Task: estimate the r2SCAN+rVV10 result for the point defect O_i[0] in Sc-Zr-Ru-Ga compound ScZrRuGa in #99 (relative to the pure elements, supercell of 32 atoms).
Answer: formation enthalpy -3.49 eV

Task: estimate the PET-MAD-S 1.6 (machine-learned potential) result for a neutral Ru-on-W antisite in Ta3NbW2Ru2 in Pmm2 (32-atom cell, from the pure elements).
Answer: formation enthalpy -0.51 eV

Q: What does PET-OMat-S (machine-learned potential) give for a neutral Ge interstitial in SiGe in Amm2 (under +1.5% of biaxial strain in the (10-10) plane, 32-atom cell, Ge-rich)?
A: The formation enthalpy is 3.27 eV.

Q: What does PBEsol give for the point defect V_Ga[0] (4-fold site) in ordered CaIr2Ga1.5Al0.5 in #115 (relative to the pure elements, supercell of 30 atoms)?
A: The formation enthalpy is 2.16 eV.

Task: estimate the HSE06 result for the point defect V_Ge[0] in CuGePSe in #160 (relative to the pure elements, supercell of 28 atoms) (remark: doubtful: it includes the strain energy of another functional's geometry).
Answer: formation enthalpy 3.14 eV

Q: What does r²SCAN give for the point defect V_Sb[0] (next to 4 Ga) in ordered In0.2Ga0.8As0.4Sb0.6 in #8 (relative to the pure elements, supercell of 30 atoms) (remark: doubtful: it includes the strain energy of another functional's geometry)?
A: The formation enthalpy is 3.33 eV.

Task: estimate the r²SCAN result for the point defect V_Ru[0] in Ba2RuH6 (barium ruthenium hydride) in #225 (relative to the pure elements, supercell of 36 atoms).
Answer: formation enthalpy 6.29 eV

Task: estimate the r²SCAN result for the point defect H_i[0] in Ag-Ga-Al compound Ag3GaAl2 in #59 (relative to the pure elements, supercell of 24 atoms).
Answer: formation enthalpy 0.88 eV

Q: What does vdW-DF-cx give for a neutral N-on-B antisite in Ga3BN2As2 in Cm (32-atom cell, from the pure elements) (remark: doubtful: it includes the strain energy of another functional's geometry)?
A: The formation enthalpy is 3.29 eV.

Q: What does HSE06 give for the point defect C_i[0] in Au-Zn-Bi compound Au10Zn2Bi in #2 (relative to the pure elements, supercell of 26 atoms) (remark: doubtful: it includes the strain energy of another functional's geometry)?
A: The formation enthalpy is 3.94 eV.

Task: estimate the r2SCAN+SOC result for the point defect V_Hg[0] (site 1 of 3) in ordered Cd0.2Hg0.6Zn0.2Te in #8 (relative to the pure elements, supercell of 30 atoms) (remark: doubtful: it includes the strain energy of another functional's geometry).
Answer: formation enthalpy 1.39 eV

Task: estimate the r²SCAN result for the point defect V_Sn[0] (next to 5 Ni and 1 Sn) in Ni-Sn compound Ni7Sn8 in #10 (Ni-rich environment, 30 atoms per supercell).
Answer: formation enthalpy 1.53 eV